Within DFT (PBEsol), SnNi (P6₃/mmc, No. 194) (cell parameters taken from AuSn) (remark: without LO-TO splitting) is found to have a highest-frequency Γ mode without LO–TO splitting of 88 cm⁻¹.